Calculated properties

FrRbKH3 (C2/m, No. 12) / r2SCAN / avg. distance from K to its 6 NNs: 2.933 angstrom / avg. distance from Rb to its 6 NNs: 2.991 angstrom
NaCuGaBO4 (I-4, No. 82) / RPA@r²SCAN / E_form: -1.92 eV/atom
Rb2VF4 (I4/mmm, No. 139), -1% biaxial strain in the (001) plane / LC-ωPBE / largest local spin magnetic moment μ_spin: 2.433 μ_B / strain energy: 1.257 meV per atom / avg. in-plane stress (+ = tension): -1.178 GPa
CrGa2S4 (P-3m1, No. 164) / rVV10 (remark: without LO-TO splitting) / highest Γ-point phonon frequency: 337 cm^-1
CdZn2Te3 (Cc, No. 9) / r2SCAN / avg. distance from Zn to its 4 NNs: 2.656 angstrom
yttrium niobate (Cmcm, No. 63) / PBEsol / low-frequency dielectric constant: 10.7
Rb2N3I (P4/mbm) / PBEsol / E_form: -0.69 eV/atom
K2CdZnF6 (Fm-3m, No. 225) / GW (G₀W₀@PBE) / calculated lowest direct bandgap: 6.504 eV
CsErS2 (R-3m) / r²SCAN0 / largest local spin magnetic moment μ_spin: 2.955 μ_B
SrAuZn2Ga (I4mm, No. 107) / r2SCAN / crystallographic density Dx: 7.787 g/cm3 / mean NN distance: 2.718 angstrom / length of lattice vector a: 4.403 angstrom / c-axis length: 10.67 angstrom / mean bond length between the Sr site and its 18 nearest neighbours: 3.485 angstrom
YZrCu2Al2 (P-6m2) / PET-MAD-S 1.6 (machine-learned potential) / modulus of rigidity (Hill average): 53.25 GPa / isotropic Young's modulus in the Voigt–Reuss–Hill (VRH) scheme: 132.5 GPa / second-order elastic constant C11: 172.5 GPa / second-order elastic constant C12: 57.12 GPa / second-order elastic constant C13: 53.10 GPa / second-order elastic constant C33: 118.4 GPa
PdAuZn (Cm) / HSE06 (remark: without LO-TO splitting) / highest Γ-point phonon frequency: 188 cm^-1
Be2CdS2Se (Cmc21) / MS-PBEl / E_form: -0.85 eV/atom
Ba2Ag2SeTeF2 (P4mm, No. 99), -1.5% biaxial strain in the (100) plane / PET-MAD-S 1.6 (machine-learned potential) / wavenumber of the lowest-lying optical phonon at the Brillouin zone centre (negative if imaginary): 52.86 cm^-1
HfPd2In (Fm-3m, No. 225) / optB88-vdW (remark: without LO-TO splitting) / highest Γ-point phonon frequency: 155 cm^-1
Sr2Sc (I4/mmm) / HSE06 / calculated electronic band gap: 0.00 eV